First-principles data

We ran r²SCAN+D4 on niobium oxytrifluoride (NbOF3) (P212121) and found that its magnetic moment is 0.00 μB per atom. We ran Boltzmann equation in r²SCAN+rVV10 on Ag2ZnGeTe4 (I-4) and found that its ratio of the best direction's lattice thermal conductivity to the worst's at 300 K by the Boltzmann equation in r2SCAN is 1.05, its lattice thermal conductivity in its worst direction at 300 K by the Boltzmann equation in r2SCAN is 1.15 W/(m K), its mean width of the phonons, as a share of their frequency, in r2SCAN with dispersion forces at 300 K is 4.0 % and its mean lattice thermal conductivity at 300 K by the Boltzmann equation in r2SCAN is 1.19 W/(m K). When barium orthoborate (Ba3(BO3)2) (R-3c) is calculated with DFT-r2SCAN, the volume is 16.1 Å³ per atom. We ran DFT-r2SCAN on La4O4TeS2 (Amm2) and found that its bulk modulus is 80 GPa. When a (210) slab of A15 Zr3Au (Pm-3n) is calculated with r²SCAN+rVV10, the surface energy is 2.15 J/m². We ran AMSET without the carriers' screening of phonons (r²SCAN's bands fitted to HSE06's, with spin-orbit coupling) on potassium arsenide (K3As) (P63/mmc) and found that its mobility of electrons at 600 K by AMSET is 49 cm²/(V s), its peak power factor with electrons at 600 K by AMSET is 2.6 μW/(cm K²), its Seebeck coefficient with 10¹⁹ electrons per cm³ at 600 K by AMSET is -186 μV/K, its peak figure of merit with electrons at 600 K for an assumed lattice is 0.14, its mobility of electrons at 600 K by AMSET along the second-best axis is 44 cm²/(V s) and its rate at which polar phonons scatter electrons in the pure crystal at 600 K is 178.2 per ps. We ran Boltzmann equation in r²SCAN on IrAsS (Pca21) and found that its share of the lattice thermal conductivity that is tunnelling between modes at 300 K by the Boltzmann equation in r2SCAN is 0.16 %, its ratio of the best direction's lattice thermal conductivity to the worst's at 300 K by the Boltzmann equation in r2SCAN is 1.13, its lattice thermal conductivity in its worst direction at 300 K by the Boltzmann equation in r2SCAN is 32.18 W/(m K), its mean width of the phonons, as a share of their frequency, at 300 K by the Boltzmann equation in r2SCAN is 0.21 % and its mean lattice thermal conductivity in r2SCAN at 300 K is 34.45 W/(m K). We ran r²SCANh on NaGaTe2 (I4/mcm) and found that its magnetic moment is 0.00 μB per atom.